{"formula": "tetragonal ThNAt", "sg": "P4/nmm", "case": "isolated sheet, layer count 1", "xc": "MS0", "hole conductivity effective mass (directional harmonic mean) [m_0]": 0.411}
{"formula": "monoclinic ordered Rb0.2K0.8F", "sg": "C2/m", "xc": "r²SCAN", "remark": "doubtful", "hole conductivity effective mass (directional harmonic mean) [m_0]": 2.929}